{"compound": "CoNi2Zn", "space_group": "#166", "method": "vdW-DF2", "density of states within about 0.2 eV of the Fermi energy [states/eV per atom]": 1.035, "mean Fermi speed [10⁵ m/s]": 2.970, "spin polarization P close to the Fermi level [%]": -52.00, "maximum local spin moment [μ_B]": 1.505}
{"compound": "Ta2TiSiC4(11-20) surface", "space_group": "#156", "system": "thickness t = 6.5 Å", "method": "HSE06", "density of states within about 0.2 eV of the Fermi energy [states/eV per atom]": 0.242}
{"compound": "V5CoPt4", "space_group": "P4/mmm", "method": "PBEsol", "density of states within about 0.2 eV of the Fermi energy [states/eV per atom]": 0.852, "G_VRH [GPa]": 142.5, "Young's modulus (Voigt–Reuss–Hill average) [GPa]": 362.8, "elastic stiffness constant C11 [GPa]": 552.0, "elastic stiffness constant C12 [GPa]": 91.90, "elastic stiffness constant C13 [GPa]": 166.0}
{"compound": "YScRuAg(110) surface", "space_group": "#99", "system": "thickness t = 11.7 Å", "method": "r2SCAN+rVV10", "density of states within about 0.2 eV of the Fermi energy [states/eV per atom]": 0.663}
{"compound": "Ba2Pt6AlP(11-20) surface", "space_group": "#166", "system": "thickness t = 6.5 Å", "method": "r2SCAN", "density of states within about 0.2 eV of the Fermi energy [states/eV per atom]": 0.578}
{"compound": "Mn5Fe2Ni3", "space_group": "P4/mmm", "method": "AM05", "density of states within about 0.2 eV of the Fermi energy [states/eV per atom]": 1.021, "spin polarization P close to the Fermi level [%]": 17.92, "maximum local spin moment [μ_B]": 3.309}
{"compound": "L12 Ni3Ge(111) surface", "system": "thickness t = 8.1 Å", "method": "r2SCAN", "density of states within about 0.2 eV of the Fermi energy [states/eV per atom]": 1.189}
{"compound": "CaYAuAg(110) surface", "space_group": "#216", "system": "thickness t = 5.0 Å", "method": "vdW-DF-C09", "density of states within about 0.2 eV of the Fermi energy [states/eV per atom]": 0.867}